Calculated properties

Formula, Theory, Remark, Result
Ni (111)/TiAl-terminated Ti3AlN (111) interface, r2SCAN+rVV10, this method failed its lab check, work of separation 5.19 J/m²; work of adhesion (at most twice the metal's surface energy) 4.94 J/m²; contact angle 0 degrees
tetragonal Pt2Si (100) covered by hexagonal Pt2Si3 (10-10), r2SCAN+rVV10, -, work of separation 2.50 J/m²; shortest distance across 2.31 Å; contact potential -0.35 eV
tetragonal BaS3 (100) covered by tetragonal Rb2HgO2 (001), r2SCAN+rVV10, -, work of separation 0.17 J/m²; shortest distance across 3.36 Å; interface dipole -0.68 eV
cubic RbCl (100) covered by rhombohedral Sr3P2O8 (0001), r2SCAN+rVV10, -, work of separation 0.49 J/m²; shortest distance across 2.91 Å; interface dipole -0.60 eV